DFT results

Within LAK on r2SCAN geometries, a Ga atom (bonded to 4 O; 3.37 Å from the defect) at interstitial H (charge -1; as H on metal; nearest metals Ga at 1.5 Å, Ga at 2.8 Å, Ga at 3.0 Å, Ga at 3.3 Å and In at 3.4 Å) in In-Ga-O in the amorphous phase (In:Ga at. ratio 1:2) (remark: such values missed their lab check; a learned potential made the glass; usually not the lowest form at this charge; the sign means little, as η is near 1) is found to have a ⁷¹Ga quadrupolar coupling constant C_Q of 15.8 MHz. a Si3≡Si• dangling bond near the HfSiO<sub>4</sub>/Si(001) interface (0.5 Å into the Si from interface 2, the lower (001) face of Si against HfSiO4, total charge 0, reaction: Si-Cl + H2O → Si-OH + HCl) was studied in RPBE (remark: one path at one site in one model; the climb out of an intermediate well exceeds this barrier; more than one step, with one saddle converged; not checked against measurements), where its back-reaction barrier, E<sub>b</sub>,rev equals 0.10 eV. Within r2SCAN with semicore states, an In atom (bonded to 6 O at 2.07 to 2.32 Å) in amorphous indium gallium zinc oxide with an atomic ratio of In:Ga:Zn = 4:1:1 (defect-free, quenched sample 7) (remark: such values missed their lab check, which had only other elements; a learned potential made the glass) is found to have a ¹¹⁵In quadrupolar coupling constant C_Q of 148 MHz. A Ge atom (bonded to 1 Si at 2.41 Å and 2 Ge at 2.46 to 2.53 Å; 2.0 Å from the defect's centre; 4.8 Å into the Si0.5Ge0.5 from the interface) at a Ge vacancy (charge -1; spin moment 1 μB; 3.5 Å into the Si0.5Ge0.5 from the interface) in a stack of coherent epitaxial Si<sub>0.5</sub>Ge<sub>0.5</sub> film on Si(001) was studied in r2SCAN ΔSCF on HSE06 geometries (remark: atoms' shifts narrowly missed their lab check; one small model of the interface; the mean of any spin-split line), where its Ge 2p core-level shift relative to the mean binding energy inside defect-free Si<sub>0.5</sub>Ge<sub>0.5</sub> equals -0.77 eV. The reaction Y(OCH3)3* + 3 H* (on O) → Y vacancy holding 3 H + Y(OCH3)3(g) at a top Y atom (originally bonded to 5 O) on adsorbate-free Y<sub>2</sub>O<sub>3</sub>(111) (bixbyite) (1.94 nm² cell) was studied in ωB97M-V//r2SCAN+rVV10 (remark: not checked against measurements), where its E<sub>des</sub> of the etch product equals 7.81 eV. Within HSE06, a carbon interstitial (C<sub>i</sub>) in 3C-SiC (#216) (net spin 1 μB at charge +1 and 2 μB at charge 0) (remark: the spin is unsure; such values missed their lab check) is found to have an emission bandwidth at 0 K for hole capture by a center of charge 0 of 0.45 eV. Within r2SCAN, diffusion of the Ge<sub>Ta</sub>-V<sub>Ta</sub> complex in Ta (#229) (path: the lowest for long-range travel) is found to have a migration energy of 0.92 eV. Palladium as a solute on the (111) face of Cu (#225) (unreconstructed, with the A step (close-packed, with a square microfacet), on the vicinal (557) surface with terraces 12.4 Å wide, one Pd per 7.6 Å of step, with Pd as an adatom on the terrace, in an hcp hollow) was studied in PBEsol (remark: not checked against measurements; on a coarse k-mesh), where its relative energy ΔE with respect to the preferred terrace adatom site equals 0.07 eV. An In atom (bonded to 5 O; 2.70 Å from the defect) at interstitial H (charge +1; as a hydroxyl; nearest metals Zn at 2.5 Å, Ga at 2.6 Å, In at 2.6 Å, In at 2.7 Å and In at 2.7 Å) in amorphous indium gallium zinc oxide with an atomic ratio of In:Ga:Zn = 2:3:1 was studied in LAK on r2SCAN geometries (remark: such values missed their lab check, which had only other elements; a learned potential made the glass), where its ¹¹⁵In quadrupolar coupling constant C_Q equals 113 MHz. The reaction PH2C(CH3)3(g) → PHC(CH3)3* + H* (dissociative adsorption) at facing atoms of two dimer rows (bare Si and bare Si) on clean Si(001)-2×1 (2.36 nm² cell) was studied in rev-vdW-DF2//r2SCAN+rVV10 (remark: not checked against measurements), where its reactant adsorption energy (negative if bound) equals -1.62 eV. Within r2SCAN, CdSe (#186) (wurtzite structure, in tension along [10-10], other stresses relaxed) is found to have an effective elastic modulus of the slowest sound wave at tensile strain ε = 17.5% of 2.9 GPa. aqueous-phase [Pt(CH<sub>2</sub>N<sub>5</sub>)(OH)(H<sub>2</sub>O)<sub>2</sub>] (square planar, singlet, ligand bound by 1 ring N; ligand, in any protonation state: 5-aminotetrazolate) was studied in ωB97M-V/SMD//B3LYP-D4 with no outer waters, where its Pt-N(ring) bond order (Wiberg) equals 0.52, its Wiberg bond index (WBI) between Pt and the hydroxo ligand equals 0.54, its Pt–O<sub>w</sub> Wiberg bond index (min) equals 0.28 and its highest Wiberg bond index (WBI) between Pt and a coordinated water molecule equals 0.29. Within r2SCAN ΔSCF on r2SCAN+rVV10 geometries, an O atom (bonded to C, and to Hf of the surface) of intact adsorbed dicobalt hexacarbonyl tert-butylacetylene on F-terminated m-HfO<sub>2</sub>(-111) (18.3 F nm⁻²) (coverage 0.76 per nm²) (remark: not checked against measurements; the surface is metastable, as it has a lower form; a bond of the surface opens; less sure, as electrons probably drifted into a level that the hole pulls down) is found to have a core-level O 1s binding-energy shift (relative to O bonded to C in gaseous CCTBA) of 0.20 eV and a final-state (screening) part of the O 1s shift (relative to O bonded to C in gaseous CCTBA) of -1.11 eV. the gas-phase dissociation LaCl2(NHtBu)⁻ → LaCl2⁻ + NHtBu was studied in ωB97M-V//ωB97X-D3(BJ) (remark: not checked against measurements), where its dissociation energy at 0 K equals 3.67 eV. Within r2SCAN, MgZnO<sub>2</sub>:Hf (space group Pmc2₁) with Hf substituting 12.5% of Mg, [Hf_Mg] = 2.6×10²¹ cm⁻³ (ordered alloy, periodic array of neutral dopants, at the undoped r2SCAN lattice, site symmetry m, no spin-orbit coupling) (remark: not checked against measurements; the host is distorted throughout the cell) is found to have a calculated gap between occupied and unoccupied bands of the doped supercell at the sampled k-points of 1.091 eV. Within ωB97X-D3(BJ), gaseous Cr(CO)4(CNMe)⁻ (doublet, anion of: tetracarbonyl(methyl isocyanide)chromium) is found to have a maximum net Hirshfeld spin population (α − β) on one metal-bound CO of 0.18 and a Hirshfeld spin population on the methyl isocyanide ligand of 0.26. Within HSE06 on r2SCAN+rVV10 geometries, a bilayer of PtSSe (S-Pt-Se from the bottom) on HfS<sub>2</sub> in AbC BaC stacking (sites lettered from the bottom, anions in capitals, strained to a common lattice) (remark: not checked against measurements) is found to have a VBM relative to the vacuum level above (at 0.24 of the way from Γ to K) of -5.989 eV, a contribution of layer 1 from the bottom to the valence band maximum of 18 %, a contribution of layer 2 from the bottom to the valence band maximum of 82 %, a CB edge position (M point) vs. top vacuum level of -4.341 eV, a fraction of the CBM state localized on layer 1 from the bottom of 99 % and a fraction of the CBM state localized on layer 2 from the bottom of 1 %. An O atom (bonded to 3 In; to 3 In and 1 Zn without the defect; 3.12 Å from the defect) at an O vacancy (charge +2; the missing O was bonded to 3 In; nearest metals In at 2.2 Å, In at 2.4 Å, In at 2.7 Å, Zn at 2.9 Å and In at 3.4 Å) in In-Zn-O in the amorphous phase (In:Zn at. ratio 5:1) was studied in r2SCAN (remark: such values missed their lab check; a learned potential made the glass; the sign means little, as η is near 1), where its ¹⁷O QCC (C_Q) equals -4.17 MHz and its asymmetry parameter η of the electric field gradient tensor equals 0.96. Within LAK on r2SCAN geometries, an In atom (bonded to 6 O; 2.54 Å from the defect) at interstitial H (charge +1; as a hydroxyl; nearest metals In at 2.5 Å, In at 2.7 Å, In at 2.9 Å, In at 3.0 Å and In at 3.1 Å) in amorphous In-Ga oxide (In:Ga = 3:1) (remark: such values missed their lab check, which had only other elements; a learned potential made the glass) is found to have a ¹¹⁵In quadrupolar coupling constant C_Q of -137 MHz. S bound to the Mo vacancy in Mo<sub>2</sub>C (#60) (S next to 4 Mo and 2 C, host C displaced off the lattice sites) was studied in PBEsol on rescaled r2SCAN geometries (remark: not checked against measurements; the lowest interstitial has a host atom off its site, which may take a high barrier to reach; in the undisturbed crystal it would dissolve less, bind to vacancies more strongly and perhaps move faster), where its binding energy E<sub>b</sub> between the vacancy and the S interstitial (zero-point vibrations omitted, positive if binding is favourable) equals 3.06 eV and its E<sub>b</sub>(S–vacancy) for interstitial S (positive = bound, incl. r²SCAN ZPE) equals 3.08 eV. Interstitial F in α-quartz SiO2 (P3221) (net spin 0 μB at charge +1 and 1 μB at charge 0, in a metastable form at charge +1) was studied in HSE06 (remark: the same atoms are lower as another defect; one vibration describes it poorly; from an extrapolated curve; such values missed their lab check), where its Huang–Rhys factor on the q = +1 potential energy surface, starting from the q = 0 structure equals 99. Within r2SCAN, an O atom (bonded to 1 Ga and 3 Zn; 3.56 Å from the defect) at an O vacancy holding one H (charge -1; as H on metal; the missing O was bonded to 2 Ga and 1 Zn; nearest metals Ga at 1.4 Å, Ga at 1.6 Å, Zn at 1.7 Å, Zn at 3.2 Å and Zn at 3.3 Å) in amorphous Ga-Zn oxide (Ga:Zn = 1:5) (remark: such values missed their lab check; a learned potential made the glass; it may ionize in a larger cell; metals trap two of the electrons, and in HSE06 such forms are almost never as stable as charge +1) is found to have a ¹⁷O QCC (C_Q) of 3.93 MHz and an asymmetry parameter η of the electric field gradient tensor of 0.82. a single Ge-for-Ta substitution 3.3 Å deep in the N-terminated ε-TaN(10-11) slab was studied in rev-vdW-DF2, where its Ge–Ta nearest-neighbour distance equals 2.81 Å. A Zn atom (bonded to 3 O at 1.97 to 2.07 Å and 1 N at 2.00 Å; bonded to the added N; 3.1 Å into the amorphous InGaZn4O7 from the interface) at an O vacancy with added N (charge +4; spin moment 1 μB; 1.7 Å into the amorphous InGaZn4O7 from the interface) in a stack of amorphous Al2O3 on amorphous InGaZn4O7 was studied in PBEsol ΔSCF on HSE06 geometries (remark: atoms' shifts narrowly missed their lab check; one small model of the interface; the mean of any spin-split line; includes a wider rearrangement of the stack; atoms move off their sites), where its Zn 2p binding energy shift with respect to the same atom without the defect equals 0.72 eV.